Computed values

strontium and molybdenum co-doped HfO2, monoclinic P21/c polymorph, 6.25% and 6.25% of cation sites respectively, cell and ions relaxed to zero stress, single Hf28Sr2Mo2O64 SQS cell / r²SCAN+rVV10 / mean Bader charge on Sr atoms 1.58 e / mean Bader charge on Hf atoms 2.72 e / mean Bader charge on Mo atoms 2.85 e / mean Bader charge on O atoms -1.33 e
polar orthorhombic (Pca21) Hf0.5Zr0.5O2 with Sr on 3.12% of the cation sites and compensating vacancies on 1.56% of the O sites, clamped to the polar phase's (001) plane at +3% biaxial strain, in its own lowest orientation, one quasi-random Zr16Hf15SrO63 cell / r²SCAN+rVV10 / mean Bader charge on Sr atoms 1.60 e / mean Bader charge on Hf atoms 2.73 e / mean Bader charge on Zr atoms 2.69 e / mean Bader charge on O atoms -1.36 e
monoclinic (P21/c) Hf0.5Zr0.5O2 with Sr on 6.25% of the cation sites and compensating vacancies on 3.12% of the O sites, clamped to the polar phase's (001) plane at +2% biaxial strain, in its own lowest orientation, one quasi-random Hf15Zr15Sr2O62 cell / r²SCAN+rVV10 / mean Bader charge on Sr atoms 1.60 e / mean Bader charge on Hf atoms 2.71 e / mean Bader charge on Zr atoms 2.67 e / mean Bader charge on O atoms -1.35 e
orthorhombic antipolar HfO2 (space group No. 61, Pbca) containing strontium on 6.25% of its cation sites and charge-balancing oxygen vacancies on 3.12% of its O sites, ε_xx = ε_yy = +2% referred to the polar phase's (111) plane, this phase's own lowest-energy orientation, one SQS realization, Hf30Sr2O62 / r²SCAN+rVV10 / mean Bader charge on Sr atoms 1.61 e / mean Bader charge on Hf atoms 2.72 e / mean Bader charge on O atoms -1.37 e